Q: What does DFT-r2SCAN give for the (210) surface of Mo1 P1 Ru1 (Pnma) (terminated by P over Mo)?
A: The out-of-plane displacement of outer phosphorus atoms (positive away from the slab centre) is -0.12 Å.

Q: What does DFT-HSE06 give for a Pr dopant on a Mg site (Pr_{Mg}) in Mg1 N2 Sn1 (I-42d) (remark: 4f levels left out)?
A: The E(+/0) - E_VBM is 2.15 eV and the donor ionization energy (+/0) is 0.03 eV.

Q: What does r²SCAN on a learned potential's paths give for Cu vacancy migration in monoclinic Cu2SiS3 (ion charge: 1, path: the easiest that leads in all three directions)?
A: The migration energy for three-dimensional diffusion is 0.76 eV.

Q: What does r²SCAN with HSE06 band edges give for a Mg dopant on an Al site (Mg_{Al}) in Al1 Ca1 O5 Ta1 (C2/c)?
A: The unpaired-electron count n_unp at a net charge of +2 is 1, the unpaired-electron count n_unp at a net charge of +1 is 0.00, the unpaired-electron count n_unp at a net charge of 0 is 1 and the unpaired-electron count n_unp at a net charge of -1 is 0.00.

Task: estimate the DFT-r2SCAN result for the (101) surface of Ir3Si (I4/mcm) (ending in Ir over IrSi).
Answer: vacuum work function 5.09 eV

Task: estimate the DFT-r2SCAN result for dilute-limit P incorporation in D0a Cu3Al (remark: it replaces Al; with a chemical potential of -0.69 eV for the replaced atom).
Answer: heat of solution ΔH_sol from the pure element 0.33 eV

Q: What does DFT-r2SCAN give for a random alloy of Mo2.5V2.5Si3 (I4/mcm)?
A: The ΔH_mix is -20.9 meV/atom, the enthalpic interaction parameter is -0.134 eV per shared site, the mass density is 6.92 g/cm3 and the relative excess volume V^E/V_Vegard is 0.2 %.

Q: What does DD-RSH-CAM give for a Te dopant on a Sb site (Te_{Sb}) in Au1 Ca2 Sb1 (Fm-3m)?
A: The E(+/0) - E_VBM is 0.18 eV and the donor ionization energy (+/0) is 0.00 eV.

Q: What does r²SCAN+rVV10 with HSE06 band edges give for Ge on S's site in 2H-WS2 (P63/mmc)?
A: The PL band width W(300 K) for hole capture by the -2 state is 0.19 eV.

Q: What does DFT-r2SCAN give for the (10-11) surface of MnCo3 (P-6m2) (ending in Co over Co and Mn)?
A: The vacuum work function is 4.69 eV.

Task: estimate the r²SCAN with HSE06 band edges result for H in an interstitial position (H_{i}) in Al2 Ca2 O5 (Ima2) (in the growth that favours it most).
Answer: defect formation energy with EF halfway between the VBM and CBM 1.60 eV

Task: estimate the DFT-r2SCAN result for the (110) surface of La3 Nb1 O7 (Pnma) (terminated by half a layer of O over O, O, 2 O, 2 O, 2 La, La2Nb2, 2 La, 2 O, 2 O, O, O, 2 O and O, from the bulk band edges).
Answer: electron affinity 2.69 eV